1. ordered Ta$_{0.5}$Nb$_{0.5}$ (space group Pm$\bar{3}$m): r²SCAN E$_f$ 0.01 eV atom⁻¹